First-principles data

bare (110) face of In0.5Ga0.5As, Cl atom (bonded to In of the surface) of reacted Cl2 (split into Cl (on In) and Cl (on As)), adsorbed at an areal density of 0.69/nm² by r2SCAN+rVV10 (remark: the alloy is an ordered stand-in; other products may be lower) -> bond length Cl-In (to the surface) 2.38 Å, height above the adsorbate-free surface's top heavy atom 1.5 Å